Computed values

compound  case  functional  remark  result
amorphous Ga-Zn oxide (Ga:Zn = 2:1)  O atom (bonded to 3 Ga; 2.78 Å from the defect) at an O vacancy with one H 2.8 Å away (charge -1; as H on metal; the missing O was bonded to 2 Ga and 1 Zn; the metals nearest to the vacant site are Ga at 1.5 Å, Ga at 1.5 Å, Zn at 2.6 Å, Ga at 3.5 Å and Zn at 3.5 Å)  HSE06 on r²SCAN geometries  such values missed their lab check; a learned potential made the glass; metals trap two of the electrons; the sign means little, as η is near 1  quadrupole coupling C_Q of ¹⁷O 5.14 MHz
amorphous indium gallium zinc oxide with an atomic ratio of In:Ga:Zn = 2:3:1  O atom (bonded to 2 Ga and 1 Zn; 2.85 Å from the defect) at an O vacancy (charge +2; the missing O was bonded to 1 In, 2 Ga and 1 Zn; nearest metals In at 2.0 Å, Ga at 2.0 Å, Zn at 2.2 Å, Ga at 2.4 Å and Ga at 3.4 Å)  HSE06 on r²SCAN geometries  such values missed their lab check; a learned potential made the glass; includes a lasting rearrangement of the glass  quadrupole coupling C_Q of ¹⁷O 5.00 MHz
amorphous indium gallium zinc oxide with an atomic ratio of In:Ga:Zn = 1:3:2  O atom (bonded to 2 Ga and 2 Zn; 2.99 Å from the defect) at an O vacancy with one H 2.1 Å away (charge -1; as H on metal; the missing O was bonded to 1 In, 1 Ga and 1 Zn; the metals nearest to the vacant site are Zn at 1.5 Å, Ga at 1.6 Å, In at 2.4 Å, Ga at 3.1 Å and Zn at 3.3 Å)  HSE06 on r²SCAN geometries  such values missed their lab check; a learned potential made the glass; the structure isn't a minimum in HSE06; metals trap two of the electrons, and in HSE06 such forms are almost never as stable as charge +1  quadrupole coupling C_Q of ¹⁷O -1.82 MHz
amorphous In-Ga oxide (In:Ga = 1:5)  O atom (bonded to 3 Ga; 2.62 Å from the defect) at an O vacancy holding one H (charge -1; as H on metal; the missing O was bonded to 3 Ga; nearest metals Ga at 2.0 Å, Ga at 2.2 Å, Ga at 2.2 Å, Ga at 3.4 Å and In at 3.5 Å)  LAK on r²SCAN geometries  such values missed their lab check; a learned potential made the glass; it may ionize in a larger cell; metals trap two of the electrons, and in HSE06 such forms are almost never as stable as charge +1  quadrupole coupling C_Q of ¹⁷O 4.91 MHz
amorphous In-Ga oxide (In:Ga = 1:1)  O atom (bonded to 3 Ga at 1.84 to 1.90 Å), defect-free, quenched sample 5  r2SCAN  such values missed their lab check; a learned potential made the glass  quadrupole coupling C_Q of ¹⁷O 5.62 MHz; field-gradient asymmetry η 0.43
amorphous GaZnO_x (Ga/Zn = 1/2)  O atom (bonded to 1 Ga and 2 Zn; 1.92 Å from the defect) at an O vacancy (charge +2; the missing O was bonded to 3 Zn; nearest metals Zn at 1.8 Å, Zn at 1.9 Å, Ga at 3.0 Å, Ga at 3.1 Å and Ga at 3.2 Å)  HSE06 on r²SCAN geometries  such values missed their lab check; a learned potential made the glass; includes a lasting rearrangement of the glass  quadrupole coupling C_Q of ¹⁷O -4.74 MHz
amorphous InZnO_x (In/Zn = 2/1)  O atom (bonded to 2 In and 1 Zn; 3.35 Å from the defect) at interstitial H (charge +1; as a hydroxyl; nearest metals Zn at 2.4 Å, Zn at 2.5 Å, In at 2.6 Å, Zn at 2.6 Å and Zn at 3.0 Å)  r2SCAN  such values missed their lab check; a learned potential made the glass  quadrupole coupling C_Q of ¹⁷O 4.59 MHz; field-gradient asymmetry η 0.16
amorphous GaZnO_x (Ga/Zn = 5/1)  O atom (bonded to 2 Ga and 1 Zn at 1.84 to 2.10 Å), pristine, quenched model 7  r2SCAN  such values missed their lab check; a learned potential made the glass  quadrupole coupling C_Q of ¹⁷O 4.95 MHz; field-gradient asymmetry η 0.42
amorphous InGaO_x (In/Ga = 1/2)  O atom (of a hydroxyl; neighbours Ga at 1.86 Å (which has 4 O), Ga at 1.90 Å (4 O); H at 0.999 Å; 1.0 Å from the defect) at interstitial H (charge -1; as a hydroxyl; nearest metals Ga at 2.4 Å, Ga at 2.5 Å, Ga at 2.5 Å, In at 2.9 Å and Ga at 3.2 Å)  LAK on r²SCAN geometries  such values missed their lab check; a learned potential made the glass; metals trap two of the electrons, and in HSE06 such forms are almost never as stable as charge +1  quadrupole coupling C_Q of ¹⁷O 6.25 MHz; field-gradient asymmetry η 0.55
amorphous InGaO_x (In/Ga = 2/1)  O atom (bonded to 3 In and 1 Ga; 3.64 Å from the defect) at an O vacancy (charge +2; the missing O was bonded to 4 In; nearest metals In at 2.2 Å, In at 2.3 Å, In at 2.3 Å, In at 2.5 Å and In at 3.6 Å)  r2SCAN  such values missed their lab check; a learned potential made the glass  quadrupole coupling C_Q of ¹⁷O 1.73 MHz; field-gradient asymmetry η 0.88
amorphous form of InGaZnO₄  O atom (bonded to 2 In, 1 Ga and 1 Zn; 3.23 Å from the defect) at interstitial H (charge +1; as a hydroxyl; nearest metals Ga at 2.6 Å, In at 2.7 Å, In at 2.7 Å, Ga at 3.0 Å and Zn at 3.4 Å)  HSE06 on r²SCAN geometries  such values missed their lab check; a learned potential made the glass; includes a lasting rearrangement of the glass  quadrupole coupling C_Q of ¹⁷O -2.85 MHz
amorphous In-Ga-Zn oxide (In:Ga:Zn = 1:4:1)  O atom (bonded to 1 In, 1 Ga and 1 Zn; 2.35 Å from the defect) at an O vacancy holding one H (charge -1; as H on metal; the missing O was bonded to 1 In, 1 Ga and 1 Zn; nearest metals Ga at 1.5 Å, In at 1.8 Å, Zn at 2.3 Å, In at 3.4 Å and Ga at 3.6 Å)  HSE06 on r²SCAN geometries  such values missed their lab check; a learned potential made the glass; metals trap two of the electrons, and in HSE06 such forms are almost never as stable as charge +1  quadrupole coupling C_Q of ¹⁷O 5.15 MHz
amorphous indium gallium zinc oxide with an atomic ratio of In:Ga:Zn = 1:1:2  O atom (bonded to 1 Ga and 3 Zn; to 1 Ga and 2 Zn without the defect; 2.44 Å from the defect) at an O vacancy with one H 2.4 Å away (charge -1; as H on metal; the missing O was bonded to 1 In, 1 Ga and 2 Zn; the metals nearest to the vacant site are Zn at 1.5 Å, Zn at 1.6 Å, In at 2.0 Å, Ga at 3.0 Å and Ga at 3.6 Å)  r2SCAN  such values missed their lab check; a learned potential made the glass; it may ionize in a larger cell; metals trap two of the electrons, and in HSE06 such forms are almost never as stable as charge +1; includes a lasting rearrangement of the glass  quadrupole coupling C_Q of ¹⁷O 2.71 MHz; field-gradient asymmetry η 0.17
amorphous InZnO_x (In/Zn = 1/2)  O atom (bonded to 1 In and 3 Zn; 3.81 Å from the defect) at interstitial H (charge -1; as a hydroxyl; nearest metals Zn at 2.5 Å, In at 2.8 Å, Zn at 2.9 Å, Zn at 3.1 Å and In at 3.1 Å)  LAK on r²SCAN geometries  such values missed their lab check; a learned potential made the glass; it may ionize in a larger cell; metals trap two of the electrons, and in HSE06 such forms are almost never as stable as charge +1  quadrupole coupling C_Q of ¹⁷O 3.60 MHz
amorphous indium gallium zinc oxide with an atomic ratio of In:Ga:Zn = 10:1:1  O atom (bonded to 4 In at 2.12 to 2.48 Å), pristine, quenched model 6  r2SCAN  such values missed their lab check; a learned potential made the glass  quadrupole coupling C_Q of ¹⁷O 2.73 MHz; field-gradient asymmetry η 0.24
amorphous indium gallium zinc oxide with an atomic ratio of In:Ga:Zn = 3:2:1  O atom (bonded to 2 In and 2 Ga at 1.94 to 2.37 Å), pristine, quenched model 3  HSE06 on r²SCAN geometries  such values missed their lab check; a learned potential made the glass  quadrupole coupling C_Q of ¹⁷O -3.06 MHz